DFT results

Compound  Space group  Case  Theory  Remark  Result
crystalline ScF₃  Pm-3m  etch reaction ScF3(s) + PEt3(g) → ScF3(PEt3)(g)  HSE06-D3(BJ)//r2SCAN+rVV10  only r2SCAN+rVV10 has a lab check's verdict  ΔE_overall per atom removed 2.18 eV
amorphous In-Ga-Zn-O (In:Ga:Zn = 1:2:1)  -  O atom (bonded to 1 In, 2 Ga and 1 Zn; 2.91 Å from the defect) at an O vacancy holding one H (charge -1; as H on metal; the missing O was bonded to 1 In and 2 Ga; nearest metals Ga at 1.9 Å, In at 2.0 Å, Ga at 2.5 Å, Zn at 2.7 Å and In at 3.1 Å)  r2SCAN  not checked against measurements; a learned potential made the glass; metals trap two of the electrons, and in HSE06 such forms are almost never as stable as charge +1; includes a lasting rearrangement of the glass; without the cell's charged background, about 0.2 eV higher per unit of positive charge; with the core hole its sign may differ  O 1s XPS binding energy shift (initial-state approximation) referenced to the mean of all O sites in the defect-free film 0.43 eV; initial-state contribution to the O 1s binding energy shift, referenced to the same atom with no defect present -0.10 eV
reaction AlH₃I(a) + Cu(a) → AlH₂I(a) + CuH(a) on Al/Cu-terminated (001) η2-CuAl (axis setting b < c < a)  -  -  harmonic transition-state theory on rev-vdW-DF2  this method missed its lab check on barriers; the saddle is only one stage's, and another may be higher; DFT didn't follow the whole path  log10 of the forward rate constant in s⁻¹ at 200 °C, per site at unit coverages 7.5; log10 of the forward rate constant in s⁻¹ at 300 °C, per site at unit coverages 8.6; log10 of the forward rate constant in s⁻¹ at 400 °C, per site at unit coverages 9.3; log10 of the reverse rate coefficient in s⁻¹ per surface site at 300 °C, for unit coverages of the reacting species 5.7
o-HfO₂  Pca2₁, #29  C on the O site (CO), 4-coordinate O site, mean O–Hf bond length 2.18 Å, spin-only moments 0 μB (charge +6) and 1 μB (charge +5), charge +6 in a higher-lying local minimum  HSE06  it has rearranged away from the named sites; one charge is never the lowest (negative U); an unsure charge correction; other motions may carry the capture; a lower structure may be missing; such barriers missed their lab check, and real ones can be far lower  Eb (Marcus), electron capture, q = +6 0.49 eV
bare TiN(100)  -  ordered monolayer of the phosphonic acid C7H9O3P (R-PO(OH)2 → RPO3H* + ½ H2, R = benzyl)  BEEF-vdW on rev-vdW-DF2 geometries  not checked against measurements; a small difference, which magnifies errors  ΔE_rxn per additional molecule for a coverage change from 3.20 to 3.74 nm⁻² (exothermic if negative) -2.6 eV; ΔE_rxn per additional molecule for a coverage change from 3.74 to 4.48 nm⁻² (exothermic if negative) -1.8 eV
a-HfSiO₄  -  reaction Hf-O + CH3OH → Hf-OCH3 + H-O of one molecule with one Hf-O bond, attack at Hf in 6-fold O coordination, leaving O attached to 1 Si and 1 Hf with a bond angle of 164°, at one 2 Å bond selected for a low-energy TS  r2SCAN+rVV10  this method missed its lab check on reaction energies; a learned potential made the glass; other bonds change too; the search is unsure in glasses with a metal  ΔG_rxn (25 °C, each gas at 1 bar) -0.45 eV; ΔG_rxn (400 °C, each gas at 1 bar) 0.28 eV; ΔG_rxn (900 °C, each gas at 1 bar) 1.21 eV
additional H atom in a-Ru₇₀Ta₃₀  -  mean across simulation boxes, uncorrected for zero-point motion  RPBE on rescaled r2SCAN geometries  the same calculation in r2SCAN missed its lab check on diffusion barriers; a learned potential made the glass  E_sol (most stable site, per atom, vs. H₂ gas) -0.04 eV
NH₂- and NH-covered beta-phase Si₃N₄(0001) (6.0 and 6.0 per nm², respectively)  -  C atom (in C6H14O3V; bonded to 3 H and C; one of 4 alike) of the adsorbed product of the step N-H* + VO(OiPr)3 → N-VO(OiPr)2* + iPrOH, surface concentration Γ = 0.67 nm⁻²  r2SCAN ΔSCF on r2SCAN+rVV10 geometries  not checked against measurements; the product may have lower forms  core-level C 1s binding-energy shift (relative to C bonded to 3 H and C in gaseous VO(OiPr)3) -1.07 eV; initial-state part of the C 1s shift (relative to C bonded to 3 H and C in gaseous VO(OiPr)3) -0.31 eV; final-state (screening) part of the C 1s shift (relative to C bonded to 3 H and C in gaseous VO(OiPr)3) -0.76 eV